Simulation summary

Tl4OsO5 (I4) by HSE06 → computed bandgap energy 1.3 eV
LiBiSiS4 (P4/nbm) by HSE06 → computed bandgap energy 1.9 eV
LaBiO2Se (Cmcm) by HSE06 → computed bandgap energy 2.7 eV
AlVAs2O6 (R3) by HSE06 → computed bandgap energy 3.1 eV